First-principles data

Formula & Space group & System & Functional & Remark & Result \\
\hline
hafnium manganese germanide HfMn6Ge6 & P6/mmm & zirconium dissolved at low concentration & r2SCAN meta-GGA & it replaces Hf; with a chemical potential of -1.59 eV for the replaced atom & impurity solution energy relative to its pure element -1.91 eV \\
HgGa2Se2 & R-3m & (0001) surface, ending in half a plane of Hg over Se, from the bulk band edges & HSE06 hybrid DFT & - & electron affinity (EA) 3.9 eV \\
calcium zirconium oxide Ca2Zr3O8 & C2/m & (1 0 0) surface, Ca-terminated, with 2 O beneath, from the bulk band edges & HSE06 hybrid DFT & - & ionization energy 5.3 eV \\
Mo & Im-3m & dilute Ag solute & r2SCAN meta-GGA & it replaces Mo & impurity solution energy relative to its pure element 2.01 eV; ΔH_sol at saturation 2.01 eV; solute relaxation volume 1.1 Å³ per solute atom; strongest impurity–vacancy binding energy (vacancy on a neighbouring site) 0.49 eV \\